Computed values

added carbon atom in amorphous TaC, in one cell, at the highest saddle of the easiest endless path, with nearby atoms C 1.39, Ta 2.02, Ta 2.05, Ta 2.31 Å away / r²SCAN (remark: a learned potential made the glass; no mode is imaginary here, as the unstable one also moves the host) / lowest of the three C vibrational frequencies with host atoms fixed 123 cm^-1 / second-highest of the three vibrational frequencies of C in the frozen host 862 cm^-1 / carbon vibrational wavenumber in the fixed host (highest of three modes) 914 cm^-1
added carbon atom in amorphous Ru₇₀Ta₃₀, in one cell, at the most stable site, with nearby atoms Ru 2.05, Ru 2.11, Ru 2.13, Ru 2.16, Ta 2.35, Ru 2.36, Ta 2.49 Å away / r²SCAN (remark: a learned potential made the glass) / lowest of the three C vibrational frequencies with host atoms fixed 349 cm^-1 / second-highest of the three vibrational frequencies of C in the frozen host 463 cm^-1 / carbon vibrational wavenumber in the fixed host (highest of three modes) 552 cm^-1